DFT results

Within GLLB-SC, monoclinic BiGe2S8Sb3 (Cm) is found to have a calculated smallest direct gap of 0.381 eV.
Within DFT-PBEsol, pyrochlore Lu2O7Ti2 (-1% biaxial strain parallel to (001)) is found to have a density of 7.696 g/cm³, a mean distance to the nearest neighbour of 1.990 Å, a shortest distance from Lu to its first shell of neighbours of 2.138 Å, a longest distance from Lu to its first shell of neighbours of 2.392 Å and a strain normal to the (001) plane of 0.671 %. Experimentally, unstrained Lu2O7Ti2 (Fd-3m) has a density of 7290 kg/m³.
Within HSE06@PBE, a sheet of CaSnO2 (+0.8% biaxial strain in its plane) is found to have an electron affinity of 1.84 eV.
Within PET-OMAD-S (machine-learned potential), monoclinic Ge2Si2TaV (Cm) is found to have a volume of 14.3 Å³ per atom.
Within DFT-PBE, cubic GaIn (Pm-3m) is found to have a volume of 23.7 Å³ per atom.
Within DFT-PBEsol, HgMn2SeTe2 (P3m1) (remark: not the ground state) is found to have a density of 6.028 g/cm³, a mean distance to the nearest neighbour of 2.631 Å, a lattice constant a of 4.399 Å, a lattice constant c of 10.60 Å and a mean distance from the Mn site to its 4 nearest neighbours of 2.637 Å.
tetragonal BrClH2Sr2 (P4mm) (uniaxial strain ε = +0.8% along [100]) was studied in HSE06@PBE, where its calculated band gap equals 5.04 eV.
Within PW91, trigonal Ag9BiInSn (P3m1) (remark: doubtful: it includes the strain energy of another functional's geometry) is found to have a formation energy of 0.02 eV per atom.
Within DFT-PBEsol, trigonal CuPtSn2 (P-3m1) (+1.6% biaxial strain parallel to (0001)) is found to have a density of states within about 0.2 eV of the Fermi level of 0.404 states/eV per atom, a mean Fermi velocity of 8.536 10⁵ m/s and a mean in-plane stress, positive in tension of 2.782 GPa.
MgTe (P63mc) was studied in DFT-PBEsol, where its hole mass (harmonic mean over directions) equals 0.445 m_e.
monoclinic C8Si7Sn (Pm) was studied in GFN1-xTB (tight binding), where its mean electron effective mass equals 0.59 electron masses.
Within DFT-PBEsol, hexagonal AlInO3 (P63/mmc) (+1% biaxial strain parallel to (0001)) is found to have an energy relative to the unstrained cell of 2.001 meV/atom and a mean in-plane stress, positive in tension of 3.113 GPa.
Within DFT-PBEsol, tetragonal FeMn2Ni (P4/mmm) (-2.25% biaxial strain parallel to (100)) is found to have a density of states within about 0.2 eV of the Fermi level of 1.048 states/eV per atom, a mean Fermi velocity of 2.271 10⁵ m/s, a spin polarisation near the Fermi level of 26.24 %, a largest spin moment on one atom of 2.711 μB, an energy relative to the unstrained cell of 5.789 meV/atom and a mean in-plane stress, positive in tension of -3.523 GPa.
chalcopyrite InLiSe2 was studied in DFT-PBEsol, where its hole mass (harmonic mean over directions) equals 0.421 m_e.
Within DFT-PBEsol, trigonal Co5Ni2Pt3 (P3m1) is found to have a density of 13.63 g/cm³, a mean distance to the nearest neighbour of 2.472 Å, a lattice constant a of 2.602 Å, a lattice constant c of 20.72 Å and a mean distance from the Ni site to its 12 nearest neighbours of 2.524 Å.
Within DFT-PBEsol, orthorhombic CaO6Ru2Sr (Imm2) (uniaxial strain ε = -1% along [100]) is found to have a density of states within about 0.2 eV of the Fermi level of 0.556 states/eV per atom, a spin polarisation near the Fermi level of -23.41 %, a largest spin moment on one atom of 1.215 μB, an energy relative to the unstrained cell of 0.676 meV/atom and a uniaxial stress, positive in tension of -1.915 GPa.
Within DFT-PBEsol, rhombohedral MgO2Zn (R3m) (+2.4% biaxial strain parallel to (0001)) is found to have a static dielectric constant of 8.3.
rhombohedral CdPbSSe (R3m) (under 1 GPa) was studied in revPBE+D3(BJ), where its volume equals 23.5 Å³ per atom.
Within DFT (r2SCAN), monoclinic HfO4Zr (Pc) (-2% biaxial strain parallel to (100)) (remark: doubtful) is found to have a hole mass (harmonic mean over directions) of 2.886 m_e.
rhombohedral Fe2LaO6Sb (R32) was studied in DFT-PBEsol, where its density of states within about 0.2 eV of the Fermi level equals 0.563 states/eV per atom, its spin polarisation near the Fermi level equals -64.18 % and its largest spin moment on one atom equals 2.622 μB.
tetragonal Cl2LiNa (P4/mmm) was studied in DFT-PBEsol, where its mean electron effective mass equals 0.42 electron masses.
orthorhombic GeO8Sn3 (Pmmm) (-1% biaxial strain parallel to (001)) was studied in rigid-ion Morse (force field), where its energy relative to the unstrained cell equals 4.278 meV/atom and its mean in-plane stress, positive in tension equals -6.133 GPa.
Within DFT (r2SCAN), hexagonal Ba2Mn2OSb2 (P63/mmc) (remark: not the ground state) is found to have a net magnetic moment of 1.42 μB per atom.
InGaPAs (C2) (I212121 order) was studied in DFT (r2SCAN), where its calculated band gap equals 0.64 eV.